Calculated properties

According to r2SCAN+rVV10, orthorhombic Br3Ca2Cl4Cs3 in Immm has an electron density of states mass of 0.45 m_e, an effective density of conduction states at 300 K of 7.5e+18 per cm³, a distance to the next conduction band of 0.18 eV, a hole mass of 5.0 m_e, a hole density of states mass of 8.7 m_e and an effective density of valence states at 300 K of 6.5e+20 per cm³.
At the r2SCAN level, trigonal Ge2K3O8Pa in P-3m1 shows an electron density of states mass of 33 m_e, an effective density of conduction states at 300 K of 4.7e+21 per cm³, a distance to the next conduction band of 0.49 eV, a hole mass of 15 m_e, a hole density of states mass of 21 m_e and an effective density of valence states at 300 K of 2.4e+21 per cm³.
At the r2SCAN+U level, tetragonal GeMnO6Rh in P42nm shows an electron density of states mass of 7.3 m_e, an effective density of conduction states at 300 K of 4.9e+20 per cm³, a distance to the next conduction band of its spin of 0.00 eV, a distance to the conduction bottom of the other spin of 1.07 eV, a hole mass of 3.1 m_e and a hole density of states mass of 5.6 m_e.
At the r2SCAN level, rhombohedral Pd4Sc3Zn in R-3m shows a reflectance (450 nm) of 26 %, a reflectance (550 nm) of 41 %, a reflectance (633 nm) of 53 % and a reflectance (650 nm) of 58 %.
According to r2SCAN, monoclinic MgN3PaSr in P21/m has a field gradient Vzz (Sr) of -9.00 ×10²¹ V/m², a field gradient's asymmetry (Sr) of 0.15, a quadrupole coupling size (Sr) of 66.4 MHz, a highest NQR line (Sr) of 11.0 MHz, a field gradient Vzz (Mg) of -3.69 ×10²¹ V/m² and a field gradient's asymmetry (Mg) of 0.52.
According to r2SCAN, monoclinic Fe12Gd2P7 in Pm has an electrons per atom (filled shells, P 3p) of 3.9 and a band centre from the Fermi level (filled shells, P 3p) of -5.21 eV.
At the r2SCAN level, Ir2B in Fdd2 shows an absorption of a small sphere in water (400 to 700 nm) of 13 μm²/μm³ and an absorption of a small sphere in water (700 to 1350 nm) of 4.2 μm²/μm³.
According to r2SCAN, tetragonal Ge4La2NiRh3 in P-4m2 has a log moment slope with log volume of 2.25 and a hydrostatic bulk modulus of 133 GPa.